Computed values

formula	space group	functional	remark	bulk modulus B [GPa]
tetragonal MoHf₂Sb	P4/mmm	PBEsol	-	149
AgTaWMo	Pmmm	HSE06	-	231
Ca4MnFeN4	Cm	r2SCAN	not the ground state; doubtful	87
monoclinic Cd₅SrSe₆	C2/m	PET-OMat-S+D3(BJ) (machine-learned potential)	-	60
rhombohedral In₂Zn₂HgO₆	R3m	MACE-MPA-0 (machine-learned potential)	doubtful: the cell is unstable against strain in DFT	121
TaNb2TiN4	P3m1	PET-MAD-S 1.6 (machine-learned potential)	-	256
monoclinic Hg₅SSeTe₃	Cm	SevenNet-0 (machine-learned potential)	-	35
Mg6TeS5	Cm	PBEsol	-	53
tetragonal Ru₂MoHf₃	P4/mmm	HSE06	-	197
rhombohedral TaHf₂CN	R3m	PET-MAD-S 1.6 (machine-learned potential)	-	197
Ca2SiSe5	Cm	SevenNet-l3i5 (machine-learned potential)	-	16
orthorhombic HgAg₂GeSe₂Te₂	Fmm2	PET-OMAD-S (machine-learned potential)	-	48
Mg2Sc3Cu	P4/mmm	PBEsol	-	58
tetragonal Ga₂La₄N	I4/mmm	PBEsol	-	59
tetragonal LuLaCa₂	P4mm	HSE06	-	23
tetragonal SnAgMg₆	P4/mmm	HSE06	-	46